* Hf6CN in P-31c, Pb substituting for Hf, 1 in 24: DFT-HSE06 ΔE_sub 2.04 eV
* Ag3Hg2In3Te6Se2 in P1: DFT-HSE06 calculated band gap E_g 0.60 eV
* Sr2Pd4P3 in I-4m2: BEEF-vdW D(E) averaged from about 0.4 eV below to about 0.4 eV above E_F 0.441 states/eV per atom
* Pd₂La₂PAsO₂ in P4mm, No. 99: DFT-r2SCAN lattice constant a 4.193 Å, cell parameter along the c axis 8.329 Å, theoretical density 7.127 g/cc, mean nearest-neighbor separation 2.407 Å, average bond length from Pd to its 4 closest atoms 2.445 Å
* BiWSc₂O₈ in Cmmm, No. 65, N-on-O substitution (N_O) (next to 2 Sc and 1 W), 1 in 16: DFT-r2SCAN lattice constant a 6.703 Å, lattice parameter b 6.883 Å, cell parameter along the c axis 6.475 Å, average of the 3 shortest interatomic distances from the doping site 2.036 Å, volumetric strain based on volume per atom -0.582 %
* Zr4CuN2 in P21/m, Hf substituting for Zr (16-fold site), 1 in 16: vdW-DF D(E) averaged from about 0.4 eV below to about 0.4 eV above E_F 0.514 states/eV per atom
* InAlPt₂Ta₂ in P-4m2, No. 115: DFT (LDA) (remark: doubtful: it includes the strain energy of another functional's geometry) ΔE_mix vs. F-43m TaPtAl and F-43m TaPtIn 1.839 meV/atom
* Mn₄WTi in F-43m, No. 216: DFT-HSE06 D(E) averaged from about 0.4 eV below to about 0.4 eV above E_F 0.809 states/eV per atom
* AgPt₂Sc in I4/mmm, No. 139, neutral Ag-on-Pt antisite (Ag_Pt), 32-atom cell: DFT-r2SCAN D(E) averaged from about 0.4 eV below to about 0.4 eV above E_F 0.323 states/eV per atom
* Sr2LaAg6, (10-10) film, about 14 Å thick ({11-20} on the underlying hexagonal axes): DFT-HSE06 work function φ 3.10 eV
* Zr₅Ge₃ in Fmmm, No. 69, neutral H at an interstitial site (Hᵢ), 32-atom cell, Ge-rich: optPBE-vdW (remark: doubtful: it includes the strain energy of another functional's geometry) formation enthalpy -1.06 eV
* Sn₄Ge₃ in P1, No. 1, neutral Ge vacancy (V_Ge) (site 5 of 6), 28-atom cell: DFT-HSE06 D(E) averaged from about 0.4 eV below to about 0.4 eV above E_F 0.211 states/eV per atom
* Bi₂LaO₄I in P4/mmm, No. 123, Pb-on-Bi substitution (Pb_Bi), 1 in 8: DD-r²SCANH (remark: doubtful: the moment doesn't fit the electron count, so bands are partly filled on this k-mesh) calculated maximum gap around the Fermi energy 2.204 eV, calculated energy gap between occupied and unoccupied states 0.000 eV, total magnetic moment per cell 0.750 μ_B, maximum spin magnetic moment on a single atom 0.121 μ_B
* Pt₂W in Cmcm, No. 63: WC D(E) averaged from about 0.2 eV below to about 0.2 eV above E_F 0.434 states/eV per atom
* Ta6TiC7 in R-3m, Mo substituting for Ta (site 3 of 3), 16.7% Mo: DFT-PBEsol D(E) averaged from about 0.4 eV below to about 0.4 eV above E_F 0.348 states/eV per atom
* (100) CoZr₃Si₂ surface in Pnma, No. 62, 10.5 Å film: HSEsol calculated band gap E_g 0.00 eV
* Hf₃GeCN in P-3m1, No. 164, O-on-N substitution (O_N), 25% O: DFT-PBEsol D(E) averaged from about 0.4 eV below to about 0.4 eV above E_F 0.318 states/eV per atom
* (10-11) Cr₆ZrGe₆ surface in P6/mmm, No. 191, 7.6 Å film: PET-OMat-S (machine-learned potential) surface energy σ 1.55 J/m²
* EuGa4 in I4/mmm, (100) surface, 6.5 Å film: DFT-HSE06 magnetic moment 1.45 μ_B/atom
* AlIn₂PSb₂ in P3m1, No. 156, neutral Sb vacancy (V_Sb) (site 1 of 4), 48-atom cell: DFT-PBEsol (remark: doubtful: the moment doesn't fit the electron count, so bands are partly filled on this k-mesh) total magnetic moment per cell 0.556 μ_B, maximum spin magnetic moment on a single atom 0.047 μ_B
* Ga₃Mg₆Ba₂ in P31m, No. 157, neutral Mg-on-Ba antisite (Mg_Ba), 33-atom cell: DFT-PBEsol (remark: doubtful: the cell's symmetry or starting geometry may have kept it from a lower structure) avg. 1NN radial relaxation around the defect (+ outward, − inward) -0.046 Å, largest atomic shift in the host crystal 0.161 Å
* (110) Ga₂AsBi surface in I-42d, No. 122, 6.4 Å film: DFT-r2SCAN mean nearest-neighbor separation 2.517 Å, height difference between the highest and lowest nuclei in the film 5.031 Å, shortest nearest-neighbor distance 2.422 Å
* SnIn₂Au₃ in P2₁/m, No. 11: rev-vdW-DF2 D(E) averaged from about 0.4 eV below to about 0.4 eV above E_F 0.324 states/eV per atom
* AlInZr₂ in P4/mmm, No. 123: DFT-r2SCAN (remark: doubtful: the average over energy may be far from the value at the Fermi level itself, and can even change the other way) D(E) averaged from about 0.4 eV below to about 0.4 eV above E_F 0.625 states/eV per atom
* AlCaF₆ in Fm-3m, No. 225: DFT-r2SCAN atomic volume 16.5 Å3/atom
* HfTi₂CN₂ in P-3m1, No. 164, Zr-on-Hf substitution (Zr_Hf), 25% Zr: r²SCAN+SOC D(E) averaged from about 0.4 eV below to about 0.4 eV above E_F 0.328 states/eV per atom
* (110) FeRu₂Ta surface in Fm-3m, No. 225, 8.6 Å film: DFT (LDA) magnetic moment 0.94 μ_B/atom
* Sr2AgGeSi2 in Fmmm, Ga substituting for Si, 1 in 8: DFT-HSE06 ΔE_sub 0.09 eV
* Ca₃N₂ (calcium nitride) in P-3m1, No. 164, (11-20) surface, 11.5 Å film: DFT-HSE06 surface energy σ 1.10 J/m²
* Y2SiS in I41/amd: MS-PBEl (remark: doubtful: it includes the strain energy of another functional's geometry) formation energy from the elements -1.45 eV/atom
* (110) Cu₂PtCo₂ surface in Immm, No. 71, 4.2 Å film: DFT-r2SCAN mean nearest-neighbor separation 2.456 Å, height difference between the highest and lowest nuclei in the film 2.209 Å, shortest nearest-neighbor distance 2.347 Å
* Nb2W3MoC6 in Pmm2: PBEsol+DMFT max. long-lived d moment (PM state) 0.124 μ_B, largest instantaneous d-shell magnetic moment 1.709 μ_B